compound; space group; case; method; remark; highest-frequency Γ mode without LO–TO splitting [cm⁻¹]
GaBPAs; R3m; +2.4% biaxial strain in the (0001) plane, other dimensions held; DFT-r2SCAN; without LO-TO splitting; 702
KCNS; Pbcm; +2% uniaxial strain along [100]; DFT-PBEsol; without LO-TO splitting; 2059
AlSrBa₂O; P4/mmm; -; DFT-PBEsol; without LO-TO splitting; 229
Ag3TlHfS4; P-43m; -; PET-OMAD-S (machine-learned potential); without LO-TO splitting; 390
Cu₂Pt₃Fe₂; C2/m; -; MACE-MPA-0 (machine-learned potential); without LO-TO splitting; 207
MgIrLi2; I4/mmm; -; DFT-PBEsol; without LO-TO splitting; 443
Ge₁₃C; Imm2; -; PET-OMAD-S (machine-learned potential); without LO-TO splitting; 598
Ga₅NAs₄; Imm2; -; GFN1-xTB (tight binding); without LO-TO splitting; 391
Co₂IrNb; Amm2; -; SevenNet-0 (machine-learned potential); without LO-TO splitting; 196
ordered Fe₂Ga₀.₅Al₀.₅N; P-6m2; -; PET-OMat-S (machine-learned potential); without LO-TO splitting; 504
C6H15N3O7; P21; at 1.5 GPa; r²SCAN+D3(BJ); without LO-TO splitting; 3449
Sn₂Al₄PtSc₂; I4/mmm; -; SevenNet-0 (machine-learned potential); without LO-TO splitting; 314